1. B8 aluminium arsenide, Si dopant on an Al site, 1-in-18 replacement: r2SCAN+SOC (remark: doubtful: it includes the strain energy of another functional's geometry) substitution energy 1.24 eV
2. chalcopyrite cadmium silicon diarsenide, Sc dopant on a Cd site, 1-in-8 replacement: r2SCAN+D3(BJ)-ATM substitution energy -0.57 eV
3. Al2Ti3Hf3 (Pmmm), Sn dopant on an Al site, 1-in-8 replacement: LDA (remark: doubtful: it includes the strain energy of another functional's geometry) substitution energy -0.06 eV
4. orthorhombic calcium zirconium oxide (Pnma), Hf dopant on a Ca site, 1-in-8 replacement: GGA-PBEsol substitution energy 3.19 eV
5. strontium iron niobate (Fm-3m), Zn dopant on a Fe site, 1-in-4 replacement: GGA-PBEsol (remark: not the ground state) substitution energy -0.04 eV
6. ZnMgO2 (Pmc21), F dopant on an O site (next to 3 Mg and 1 Zn), 1-in-16 replacement: LDA (remark: doubtful: it includes the strain energy of another functional's geometry) substitution energy 0.71 eV
7. Ca2Bi2Se5 (P-3m1), Mg substituting for Bi, 1 in 8: r2SCAN+D3(BJ)-ATM substitution energy -0.91 eV
8. TlNa2SbI6 (R3), Mg dopant on a Na site (site 1 of 2), 1-in-8 replacement: r2SCAN+rVV10 (remark: doubtful: it includes the strain energy of another functional's geometry) substitution energy 1.33 eV
9. Sn5Ge7 (P3), In dopant on a Sn site (next to 1 Ge and 3 Sn), 1-in-15 replacement: LDA (remark: doubtful: it includes the strain energy of another functional's geometry) substitution energy 0.25 eV
10. Ni2Rh2AsP (P4mm), Bi dopant on an As site, 1-in-4 replacement: GGA-PBEsol substitution energy 2.18 eV
11. Rb2PtBr2I4 (I4/mmm), S substituting for Br, 1 in 8: GGA-PBEsol substitution energy 1.92 eV
12. BeLa3AlS7 (P63), Ge substituting for Al, 1 in 4: r²SCAN substitution energy 3.11 eV
13. roquesite (copper indium disulfide), Bi dopant on a S site, 1-in-16 replacement: GGA-PBEsol substitution energy 2.15 eV
14. Al6IrSi2 (P31m), Pt dopant on an Ir site, 1-in-6 replacement: GGA-PBEsol substitution energy -0.05 eV
15. SnSi7C2Ge6 (Cm), B dopant on a C site (4-fold site), 1-in-6 replacement: MACE-MPA-0 (machine-learned potential) substitution energy -0.73 eV
16. Bi2Sr5O2 (P4/mmm), F dopant on an O site, 1-in-8 replacement: SevenNet-l3i5 (machine-learned potential) substitution energy -0.46 eV
17. hexagonal zirconium(II) oxide (P-62m), Re dopant on a Zr site (3-fold site), 1-in-18 replacement: r²SCAN substitution energy 5.99 eV
18. HfSe (I41md), P dopant on a Se site, 1-in-18 replacement: HSE (remark: doubtful: it includes the strain energy of another functional's geometry) substitution energy -0.25 eV
19. aluminium arsenate (Cmmm), Cl dopant on an O site (next to 2 Al and 1 As), 1-in-32 replacement: r²SCAN substitution energy 6.11 eV
20. Al2CaBa2P4 (P-1), Lu dopant on a Ca site, 1-in-4 replacement: GGA-PBEsol substitution energy -0.29 eV
21. Nb4SiC2 (Cmcm), Sb dopant on a Si site, 1-in-6 replacement: GGA-PBEsol substitution energy 2.08 eV
22. MoCa2N3 (P-1), C dopant on a N site (site 2 of 3), 1-in-18 replacement: r2SCAN+rVV10 (remark: doubtful: it includes the strain energy of another functional's geometry) substitution energy 2.30 eV
23. delta-WN (P-6m2), As substituting for W, 1 in 18: vdW-DF3-opt1 (remark: doubtful: it includes the strain energy of another functional's geometry) substitution energy 2.09 eV
24. CdGePAs (Cc), Se dopant on a P site, 1-in-8 replacement: HSE (remark: doubtful: it includes the strain energy of another functional's geometry) substitution energy 0.50 eV
25. LiSr2Fe2N3 (C2/c), In substituting for Fe, 1 in 8: GGA-PBEsol substitution energy 2.60 eV
26. gamma-magnesium orthogermanate, C dopant on an O site, 1-in-32 replacement: HSE substitution energy 7.98 eV
27. Ti3C2Si (P63/mmc), Ge substituting for C, 1 in 16: r²SCAN substitution energy 4.20 eV
28. Ta2Nb3VC3 (P3m1), Cr substituting for V, 1 in 4: SevenNet-l3i5 (machine-learned potential) substitution energy 0.56 eV
29. In3La5O (Fmmm), Fe dopant on an In site (9-fold site), 1-in-12 replacement: GGA-PBEsol substitution energy 2.01 eV
30. Ga4In4As5Sb3 (Amm2), Ge dopant on a Sb site (site 2 of 2), 1-in-6 replacement: SevenNet-l3i5 (machine-learned potential) substitution energy 0.15 eV
31. Rh2O3(II)-type iron sesquioxide, Si dopant on an O site (site 1 of 2), 1-in-24 replacement: r²SCAN (remark: doubtful) substitution energy -0.56 eV
32. GeBi4Te7 (P-3m1), Y substituting for Bi (site 2 of 2), 1 in 16: r2SCAN+rVV10 substitution energy -3.37 eV